According to PET-MAD-S 1.6 (machine-learned potential), In2AlP2Sb (I-4m2) (+1.5% biaxial strain in the (001) plane, other dimensions held) has a lowest optical phonon at the zone centre (negative if imaginary) of 51.47 cm⁻¹.

At the r2SCAN level, orthorhombic In₂NP (Pmn2₁, orthorhombic) shows a density of 5.677 g/cm³, a mean distance to the nearest neighbour of 2.266 Å, a lattice constant a of 3.813 Å, a lattice constant b of 6.771 Å, a lattice constant c of 6.223 Å and a mean distance from the P site to its 7 nearest neighbours of 3.022 Å.